Computed values

Crystal & Symmetry & System & Functional & Remark & Result \\
\hline
clean Ta(110) & - & Cl atom (in Cl3Ta; bonded to Ta, and to 3 Ta of the surface; one of 2 alike) of reacted TaCl5 (split into Cl3Ta (on Ta) and 2 × Cl (on Ta)), coverage 0.81 per nm² & r2SCAN+rVV10 & other products may be lower & length of the Cl–Ta bond 2.52 Å; distance from Cl to the nearest surface Ta atom 2.60 Å; maximum Cl–Ta bond distance to the substrate 2.82 Å; z − z(top heavy atom of the adsorbate-free surface) 2.1 Å \\
bare amorphous Al2O3 substrate & - & C atom (bonded to 3 H and Si; one of 3 alike) of intact adsorbed SiMe3(NMe2), coverage 0.90 per nm² & r2SCAN ΔSCF on r2SCAN+rVV10 geometries & its lab check passed, but had no case like this; one small patch, and a learned potential made the glass; at best metastable, as a reacted form is lower & C 1s core-level binding energy (CLBE, from the surface's pre-adsorption vacuum level, aligned to one measured peak) 290.27 eV \\
a free-standing (101) film of 5 cation layers cut from tetragonal (P42/nmc) HfO2 & - & indexed on a 3.6 × 3.6 × 5.2 Å cell, with 4 H2O taken up on each face per 45 Å² cell & r2SCAN on r2SCAN+rVV10 geometries & the same calculation in r2SCAN+rVV10 missed its lab check; the bare film is only metastable; it may have no barrier to the lower form; only metastable & reaction energy per H2O taken up by the bare film (negative if exothermic) -1.179 eV \\
diamond-cubic Ge & Fd-3m & In on Ge's site next to Si on Ge's site, at the measured lattice, charge -1, C3v symmetry, local vibrational mode: the highest of 2, 2-fold degenerate & r²SCAN & - & KE(defect Si)/KE(mode) 0.79; fraction of the mode's kinetic energy on a Ge atom 2.38 Å from the defect's Si atom (largest fraction among 3 such atoms) 0.07; fraction of the mode's kinetic energy on a Ge atom 2.38 Å from the defect's Si atom (2nd largest fraction among 3 such atoms) 0.07; fraction of the mode's kinetic energy on a Ge atom 2.38 Å from the defect's Si atom (3rd largest fraction among 3 such atoms) 0.07 \\
Cl2 adsorption complex on an isolated two-dimensional WSe2 single layer & - & coverage 0.66 per nm², intact & ωB97M-V//r2SCAN+rVV10 & not checked against measurements & adsorption energy (negative if bound) -0.14 eV \\
second transition state in the aqueous cleavage of the Zn-O bond of Zn(OH)(H2O)2-OZn(OH)(H2O)2 (a cluster model of an oxide of In, Ga, Zn or Sn, such as IGZO or ITO) by HF with H3O⁺ & - & 3 further explicit waters, etchant at 1 mol/L, its parts already together, a path on which the metal first binds the new group; at this point: Zn-O breaks & B3LYP-D4/C-PCM & - & magnitude of the unstable-mode frequency 99 cm⁻¹ \\
tantalum nitride & P-62m & S_i migration, at rest S takes a site of N and pushes that atom out, in the fastest direction, along [001], under 1 bar of S2, as if the solution stayed dilute and no compound formed & RPBE + harmonic transition-state theory on rescaled r2SCAN geometries and vibrations & not checked against measurements; the small cell strains the interstitial, raising its energy; the small cell strains the saddle, raising its energy; one saddle of the network is mostly a move of host atoms, with an assumed prefactor; a lower path may have been missed & common logarithm of the permeability coefficient in atoms per metre per second at 100 °C -94.1; common logarithm of the permeability coefficient in atoms per metre per second at 400 °C -44.7; common logarithm of the permeability coefficient in atoms per metre per second at 800 °C -21.8 \\
amorphous In-Ga-Zn oxide (In:Ga:Zn = 2:3:1) & - & O atom (bonded to 1 In and 2 Ga; 2.51 Å from the defect) at an O vacancy holding one H (charge -1; as H on metal; the missing O was bonded to 1 In and 2 Ga; nearest metals In at 1.8 Å, Ga at 1.8 Å, Ga at 2.4 Å, Zn at 2.8 Å and In at 2.9 Å) & r²SCAN & not checked against measurements; a learned potential made the glass; metals trap two of the electrons, and in HSE06 such forms are almost never as stable as charge +1; without the cell's charged background, about 0.2 eV higher per unit of positive charge; with the core hole its sign may differ & initial-state O 1s binding energy relative to the average for oxygen in the defect-free film -0.85 eV; initial-state ΔBE(O 1s) vs. the same atom without the defect -0.36 eV \\
the first transition state in the aqueous cleavage of the Hf-O bond of Hf(OH)3-OZr(OH)3 (a cluster model of doped or mixed HfO2) by H2O2 (keeping its O-O bond) & - & 3 further explicit waters, etchant at 1 mol/L, a path on which the metal first binds the new group; at this point: Hf-O forms & ωB97M-V/SMD//B3LYP-D4 & - & WBI of the Hf–O bond to the leaving group 0.52; bond order (Wiberg) of the nascent Hf–O bond 0.09 \\
amorphous In-Ga-Zn oxide (In:Ga:Zn = 2:1:2) & - & O atom (bonded to 1 In and 2 Zn; 2.94 Å from the defect) at interstitial H (charge +1; as a hydroxyl; nearest metals Zn at 2.5 Å, Ga at 2.5 Å, Zn at 2.5 Å, In at 2.7 Å and In at 2.7 Å) & r²SCAN & such values missed their lab check; a learned potential made the glass; includes a lasting rearrangement of the glass & C_Q (e²qQ/h) of ¹⁷O -1.63 MHz; asymmetry parameter of the nuclear quadrupole interaction 0.58 \\
vapor-phase oxidative addition (OA) step MoBr4 + H2O → MoH(OH)Br4 & - & - & r2SCAN-D4//ωB97X-D3(BJ) & the same calculation in ωB97M-V missed its lab check on activation energies & activation enthalpy at 298 K relative to the separated reactants on the triplet surface 216.3 kJ mol⁻¹ \\
C & Fd-3m & Be on C's site next to a vacancy of C, in its lowest form at each charge & r²SCAN & - & E(-1/-2) - E_VBM 2.32 eV; linear pressure coefficient of ε(-1/-2) − E_VBM 6 meV/GPa; pressure coefficient of E_C − ε(-1/-2) -1 meV/GPa \\
OH on Sb's site in free-standing monolayer antimonene (buckled honeycomb) & - & - & r2SCAN+rVV10 + spin-orbit coupling & such values missed their lab check & E(+1/0) - E_VBM -0.49 eV; donor ionization energy (+1/0) 1.72 eV; (+1/0) charge transition level relative to the vacuum level -5.29 eV; acceptor ionization energy (0/-1) 1.02 eV; E_CBM - E(0/-1) 0.21 eV; (0/-1) charge transition level relative to the vacuum level -3.78 eV \\
Ni2Al3 & P-3m1 & Cr diffusion via vacancies, on Ni's site, paired with a vacancy of Ni & r²SCAN & - & chromium Bader net charge in the minimum-energy state -0.08 e; μ(Cr) in the lowest-energy state 2.64 μB; relaxation volume Ω_rel of the lowest-energy state 1.1 Å³; closest Cr-Al contact in the lowest-energy structure 2.54 Å; closest Cr-Ni contact in the lowest-energy structure 2.79 Å \\
amorphous Ga2O3 & - & Ga atom (bonded to 3 O; to 4 O without the defect; 2.56 Å from the defect) at an O vacancy (charge +2; the missing O was bonded to 3 Ga; nearest metals Ga at 2.4 Å, Ga at 2.5 Å, Ga at 2.7 Å, Ga at 3.1 Å and Ga at 3.7 Å) & r²SCAN & not checked against measurements; a learned potential made the glass; includes a lasting rearrangement of the glass; without the cell's charged background, about 0.2 eV higher per unit of positive charge; with the core hole its sign may differ & initial-state Ga 1s binding energy relative to the average for gallium in the defect-free film 0.82 eV; initial-state ΔBE(Ga 1s) vs. the same atom without the defect 0.65 eV \\
rutile tin dioxide & - & Mn incorporated on the Sn sublattice (Mn_Sn), charge +1, spin 2, about C2v symmetry, nucleus: Sn with 6 O at 2.06 to 2.09 Å, 3.16 Å from the atom with the most spin, mean of 2 alike & r2SCAN on HSE06 geometries & the isotropic part lacks core polarization & isotropic ¹¹⁹Sn hyperfine coupling constant A_iso -80.4 MHz; A_dip(¹¹⁹Sn) (A∥ = A_iso + 2A_dip) -2.48 MHz \\
gaseous SiH3F & - & name: fluorosilane & binary-encounter-Bethe (BEB) theory on G0W0 levels//ωB97X-D3(BJ) & not checked against measurements & electron energy E_max at peak ionization cross section 82 eV \\
SiO2/4H-SiC structure (polar faces) after nitridation & - & Si atom (bonded to 3 O at 1.59 to 1.65 Å and 1 N at 1.72 Å; 3.5 Å from the defect's centre; 1.7 Å into the amorphous SiO2 from the interface at the Si face (0001) of 4H-SiC) at interstitial H (charge +1; 1.4 Å into the amorphous SiO2 from the interface at the Si face (0001) of 4H-SiC) in a stack & PBEsol ΔSCF on HSE06 geometries & atoms' shifts narrowly missed their lab check; one small model of the interface; the frozen core made Si's shifts 12% too large in test molecules; includes this model's interface dipole & Si 2p core-level shift relative to the mean binding energy inside defect-free 4H-SiC 2.22 eV; initial-state contribution to the Si 2p core-level shift relative to the mean line position inside defect-free 4H-SiC 1.19 eV; final-state term of ΔBE(Si 2p) vs. avg. BE inside defect-free 4H-SiC 1.03 eV \\
pristine β-Si3N4(10-10) & - & F atom (bonded to Si of the surface; one of 2 alike) of reacted WF6 (split into F4W (on N) and 2 × F (on Si)), coverage 0.76 per nm² & HSE06 ΔSCF on r2SCAN+rVV10 geometries & its lab check passed, but had no case like this; other products may be lower & F 1s core-level binding energy (CLBE, from the surface's pre-adsorption vacuum level, aligned to one measured peak) 692.04 eV \\
NiPr2⁺ (rearranged structure) + ScCl2⁻ ion-pair channel of electron collisions with ScCl2(NiPr2) in the gas phase & - & - & r2SCAN-D4//ωB97X-D3(BJ) & not checked against measurements & thermochemical onset at 0 K 7.22 eV \\
platinum dialuminide & Fm-3m & suspended (110)-oriented film, 1.46 nm in thickness,, 7 atomic layers, 300 K, current along [001] & r²SCAN & not checked against measurements & ballistic conductance normalised to width 12.9 G₀/nm; ballistic conductance per unit cross-sectional area 0.686 ×10¹⁵ S/m²; specific ballistic conductance (G/A) divided by its bulk value 0.745; (σ/τ)/(σ/τ)_bulk at equal constant τ 0.532 \\
clean GaAs(111)B-2×2 & - & reaction Si2H6(g) → SiH3* + SiH3* (dissociative adsorption) at two atoms of one trimer (bare As and bare As), 1.66 nm² cell & transition-state theory on rev-vdW-DF2//r2SCAN+rVV10 & r2SCAN+rVV10 missed its lab check on barriers & log₁₀ of the rate of crossing the barrier from the gas, per free site, in s⁻¹, at p = 1 Torr and T = 400 °C -8.8; log₁₀ of the rate of crossing the barrier from the gas, per free site, in s⁻¹, at p = 1 Torr and T = 550 °C -6.7; log₁₀ of the rate of crossing the barrier from the gas, per free site, in s⁻¹, at p = 1 Torr and T = 700 °C -5.2; log10 of the rate constant in s⁻¹ from the adsorbed state at 400 °C -0.7; log10 of the rate constant in s⁻¹ from the adsorbed state at 550 °C 1.7; log10 of the rate constant in s⁻¹ from the adsorbed state at 700 °C 3.4 \\
bare ZrN(100) following iodine adsorption, 7.2 × 10¹⁴ cm⁻² I added & - & 0.84 nm² cell & r2SCAN+rVV10 & - & work function 5.04 eV; change in surface work function compared with the surface before modification 2.76 eV \\
wurtzite GaN & P63mc & Pb on Ga's site, charge 0, spin 1/2, about C3v symmetry, nucleus: Ga with 4 N at 1.92 to 1.96 Å, 3.96 Å from the atom with the most spin, mean of 6 alike & r2SCAN on HSE06 geometries & - & site spin magnetisation (Voronoi-cell integration) 0.000 electrons \\